polar orthorhombic ZrO₂ (space group 29) with cation-site Sb at 12.5% and compensating O vacancies on 3.12% of the O sublattice, no applied stress, one SQS realization with cell contents Zr₂₈Sb₄O₆₂ by r²SCAN+rVV10 -> mean Bader charge on Sb atoms 2.01 e, mean Bader charge on Zr atoms 2.68 e, mean Bader charge on O atoms -1.34 e
monoclinic (P21/c) Hf0.5Zr0.5O2 with Sb on 12.5% of the cation sites and compensating vacancies on 3.12% of the O sites, stress-free, one quasi-random Hf14Zr14Sb4O62 cell by r²SCAN+rVV10 -> mean Bader charge on Sb atoms 1.99 e, mean Bader charge on Hf atoms 2.72 e, mean Bader charge on Zr atoms 2.69 e, mean Bader charge on O atoms -1.35 e